Simulation summary

ZnAl4As4Se (space group R3m), (11-20) surface, 6.0 Å film by GGA-PBEsol -> ionization energy 5.3 eV
CaLa4Te5 (calcium lanthanum telluride) (space group #139) by HISS -> calculated band gap 0.0 eV
Pt3Ni (space group I4/mmm), (100) surface, 3.8 Å film by HSE (remark: doubtful: it includes the strain energy of another functional's geometry) -> surface energy 1.9 J/m2
SnCdAsSb (space group #9), (010) facet, slab thickness = 13.4 Å by HSE -> calculated smallest direct gap 1.007 eV
Fe-Ga compound Fe3Ga2, (10-11) film, approximately 8 Å thick by r²SCAN -> net moment 1.4 μB/atom
ordered WS1.5Se0.5 (space group #44), substitutional Br impurity at the S site (site 3 of 3), 1 out of 12 by TASK -> calculated widest gap near the Fermi level 0.738 eV, calculated gap between filled and empty levels 0.000 eV
Y2PtTe (yttrium platinum telluride) (space group #160), (11-20) facet, slab thickness = 12.4 Å by GGA-PBEsol -> density of states within about 0.2 eV of the Fermi level 0.402 states/eV per atom
Pt-Pd-Al compound Pt6PdAl (space group #123), neutral Al monovacancy, vs. pure elements, 32 atoms/cell by TPSS (remark: doubtful: it includes the strain energy of another functional's geometry) -> defect formation energy 3.8 eV
TiMo5N6 (titanium molybdenum nitride) (space group #139) by GGA-PBEsol -> density of states within about 0.4 eV of the Fermi level 0.340 states/eV per atom, energy of mixing from MoN and TiN in the Pm-3m structure -32.86 meV/atom
MgLaNi2As2 (magnesium lanthanum nickel arsenide) (space group #12) by r²SCAN -> lattice constant a 7.149 Å, lattice constant b 4.127 Å, lattice constant c 7.044 Å
LaCuNiGe2 (space group Cmme), Al substituting for Ge (5-fold site), 1 in 12 by GGA-PBEsol -> density of states within about 0.4 eV of the Fermi level 0.469 states/eV per atom
Nb2Si3C5 (space group #156) by WC (remark: doubtful: it includes the strain energy of another functional's geometry) -> energy of formation 0.1 eV/atom
TiW6 (space group R-3), (11-20) surface, 17.6 Å film by GGA-PBEsol -> surface energy 3.8 J/m2
Tl2PdBr4Cl2 (space group #139) by GGA-PBEsol -> energy of formation -0.7 eV/atom
CuGe2As3 (space group #44) by r2SCAN+SOC -> volume 22 Å³/atom
SrIrZnO5 (space group C2/c), neutral Sr-on-Zn antisite, 32-atom cell by MS1 (remark: doubtful: the cells may be in different spin or electronic states, so their differences needn't come from the stated change) -> density of states within about 0.4 eV of the Fermi level 0.491 states/eV per atom, spin polarisation near the Fermi level -3.54 %, net spin moment of the cell 6.764 μB, largest spin moment on one atom 1.263 μB
Ti2TaMo2 (space group R-3m), neutral Mo-on-Ta antisite, 35-atom cell by r²SCAN -> mean outward shift of the defect site's first shell of neighbours -0.015 Å, largest shift of a host atom 0.036 Å
TaRhCu4 (space group F-43m) by r²SCAN -> energy of formation -0.2 eV/atom
Sc3YSb3Te (space group #38) by PET-OMat-S (machine-learned potential) -> transverse speed of sound in a polycrystal 2.423 km/s, elastic Debye temperature 269.0 K
CsLu2Br7 (cesium lutetium bromide) (space group #65) by GGA-PBEsol (remark: doubtful: two programs disagree under PBEsol) -> hole mass (harmonic mean over directions) 1.709 m_e
Ti2InN (space group P63/mmc), As substituting for In, 25% As by r2SCAN+D3(BJ)-ATM -> density of states within about 0.4 eV of the Fermi level 0.507 states/eV per atom
NbW3Mo6 (space group P21/m), (010) surface, 6.7 Å film by SevenNet-l3i5 (machine-learned potential) -> surface energy 2.5 J/m2
ordered Cs0.25Rb0.75MgP (space group #107) by PET-OMat-S (machine-learned potential) -> transverse speed of sound in a polycrystal 2.314 km/s, elastic Debye temperature 249.8 K
Pd4Se (palladium selenide) (space group #114) by r²SCAN -> lattice constant a 5.275 Å, lattice constant c 5.701 Å, density 10.56 g/cm³, mean distance to the nearest neighbour 2.471 Å, mean distance from Se to its 8 nearest neighbours 2.492 Å; vs measured: a = 5.232, c = 5.647 Å (tetragonal), density = 10.74 g/cm³ (pycnometry)
Mn-Co-Ni compound MnCo2Ni12 (space group #12) by BLYP (remark: doubtful: it includes the strain energy of another functional's geometry) -> energy of formation 0.0 eV/atom
Ti3Cu4Si2 (titanium copper silicide) (space group #189), (10-10) facet, slab thickness = 5.2 Å by GGA-PBEsol -> work function 3.8 eV
Hf-Ru-Sn compound Hf5Ru6Sn (space group #71), (001) facet, slab thickness = 13.6 Å by GGA-PBEsol -> density of states within about 0.2 eV of the Fermi level 0.545 states/eV per atom
Ba3Mg2Cu2Sb4 (space group P-3m1), Sn substituting for Sb (4-fold site), 1 in 16 by r2SCAN+D3(BJ)-ATM (remark: doubtful: the moment doesn't fit the electron count, so bands are partly filled on this k-mesh) -> calculated widest gap near the Fermi level 0.280 eV, calculated gap between filled and empty levels 0.000 eV
Ir-Rh-Cu compound IrRh3Cu3 (space group #176), neutral Ir monovacancy, supercell of 28 atoms by mBEEF -> density of states within about 0.4 eV of the Fermi level 0.995 states/eV per atom
VPbO3Cl (space group #62), (001) facet, slab thickness = 7.1 Å by GGA-PBEsol -> ionization energy 7.4 eV
Pd2Si (space group P4/nmm), (100) surface, 5.6 Å film by r²SCAN -> mean distance to the nearest neighbour 2.362 Å, distance between the film's outermost nuclei 3.948 Å, shortest distance between two atoms 2.322 Å
Ga5InP5As (space group #8), substitutional Sn impurity at the P site (site 5 of 5), 1 out of 15 by r2SCAN+D3(BJ) -> substitution energy 1.8 eV